Simulation summary

r2SCAN run on AlCrSe3 (aluminum chromium selenide) (Pnma, #62) finished: average volume of aluminum atoms by Bader partitioning = 6.2 Å3, average volume of chromium atoms by Bader partitioning = 10.9 Å3, average volume of selenium atoms by Bader partitioning = 33.7 Å3
r²SCAN+rVV10 run on K2Cu2Br5 (potassium copper bromide) (Ima2, #46) finished: logarithmic derivative of the magnetic moment with respect to volume = 0.31, bulk modulus −V(∂P/∂V) = 25.5 GPa
r2SCAN run on Hf2ZrSe (hafnium zirconium selenide) (Cmcm, #63) finished: CIELAB lightness = 79, a* = 0.00, b* = 6, CIELAB chroma = 6
r2SCAN run on Ca5PdPt2 intermetallic (I4/mcm, #140) finished: g(EF) = 0.37 per eV per atom
r2SCAN run on La6Pt2In intermetallic (C2/m, #12) finished: ε2^inter(0.5 eV) = 80, ε2^inter(0.75 eV) = 53, ε2^inter(1 eV) = 44, ε2^inter(1.25 eV) = 35, ε2^inter(1.5 eV) = 28, ε2^inter(2 eV) = 22
r2SCAN run on TiPd6Al2 intermetallic (C2/m, #12) finished: Ti 3d PDOS at EF (states/eV/Ti atom) = 0.90, Pd 4d PDOS at EF (states/eV/Pd atom) = 0.27, Al 3p PDOS at EF (states/eV/Al atom) = 0.42
r2SCAN run on V2RhPd8 (C2/m) finished: EFG Vzz (V) = -1.07 ×10²¹ V/m², electric field gradient asymmetry η at the vanadium nucleus = 0.41, magnitude of e²qQ/h at the V site = 1.34 MHz, max. NQR freq. (V) = 0.282 MHz, EFG Vzz (Rh) = 2.38 ×10²¹ V/m², electric field gradient asymmetry η at the rhodium nucleus = 0.53
r²SCAN+U run on Sr4CaFe5O15 (strontium calcium iron oxide) (P4/m, #83) finished: computed bandgap = 0.0 eV
r²SCAN+rVV10 run on MnMg4Te4Se (I-4, #82) finished: mean Mn spin magnetic moment including the spin polarization it induces = 5 μB
r2SCAN run on Ti3Pd4In intermetallic (Pmma, #51) finished: g(EF) = 0.66 per eV per atom
r2SCAN run on FePt2Au (R-3m) finished: Fe-site μ_spin magnitude (incl. SOC) = 3.29 μB, Pt-site μ_spin magnitude (incl. SOC) = 0.31 μB
r2SCAN run on LaY2Mg intermetallic (P4/mmm, #123) finished: ε2^inter(3 eV) = 8.2, ε2^inter(5 eV) = 3.5
r²SCAN+U run on Ba3ScTi2O8 (barium scandium titanium oxide) (P-3m1, #164) finished: computed band gap of the insulating spin channel = 4.85 eV
r2SCAN run on YPdGa2Al intermetallic (I-4m2, #119) finished: formation enthalpy = -0.8 eV per atom
r2SCAN run on Y2PtSe (yttrium platinum selenide) (R-3m, #166) finished: V/N = 25 A^3/atom
r2SCAN run on AgGa2 intermetallic (I4/mcm, #140) finished: Ag 4d PDOS at EF (states/eV/Ag atom) = 0.071, Ga 4s PDOS at EF (states/eV/Ga atom) = 0.086, Ga 4p PDOS at EF (states/eV/Ga atom) = 0.38
r2SCAN run on AlCr2Se4 (aluminum chromium selenide) (Fd-3m, #227) finished: bulk modulus B = 75 GPa
r²SCAN+rVV10 run on La6As2Se3S (C2/m, #12) finished: absorption cross section per particle volume (C_abs/V) for a small sphere immersed in water, 400 to 700 nm = 12 μm²/μm³, absorption cross section per particle volume (C_abs/V) for a small sphere immersed in water, 700 to 1350 nm = 28 μm²/μm³
r²SCAN shifted to the HSE06 gap run on LiCeF5 (lithium cerium fluoride) (I41/a, #88) finished: direct absorption onset at α = 1 μm⁻¹ = 4.52 eV, computed optical absorption onset relative to Eg = 0.01 eV, direct absorption onset at α = 10 μm⁻¹ = 4.58 eV, absorption coefficient at 589 nm from direct transitions = 0.00 per μm, ideal solar cell efficiency for a 0.5 μm thick absorber with direct absorption only = 0.0 %
r2SCAN run on PbReO4I (Pmn21) finished: electron effective mass along the c axis = 2.5 m_0, a-axis electron effective mass = 2.8 m_0, effective electron mass in the b direction = 3.5 m_0
r2SCAN run on MgGa2Al (P4/mmm) finished: ρ × λ (worst axis) = 7.23 ×10⁻¹⁶ Ω m²
r²SCAN shifted to the HSE06 gap run on Rb2RhBr2F4 (I4/mmm) finished: index of refraction at 589 nm for light polarized perpendicular to the c-axis = 1.73, refractive index n in the crystallographic c direction at λ = 589 nm = 2.21
r2SCAN run on AgGa6Al5 intermetallic (C2/m, #12) finished: ε2^inter(0.5 eV) = 183, ε2^inter(0.75 eV) = 96, ε2^inter(1 eV) = 60, ε2^inter(1.25 eV) = 50, ε2^inter(1.5 eV) = 46, ε2^inter(2 eV) = 36
r²SCAN+rVV10 shifted to the HSE06 gap run on Cs2Li2HfSe4 (C222) finished: direct absorption onset at α = 1 μm⁻¹ = 3.98 eV, computed optical absorption onset relative to Eg = 0.57 eV, direct absorption onset at α = 10 μm⁻¹ = 4.15 eV, absorption coefficient at 589 nm from direct transitions = 0.00 per μm, ideal solar cell efficiency for a 0.5 μm thick absorber with direct absorption only = 0.2 %